{"formula": "Rh(001) on WO3(−101) (monoclinic tungsten trioxide structure)", "xc": "r²SCAN+rVV10", "interface spacing [angstrom]": 1.58}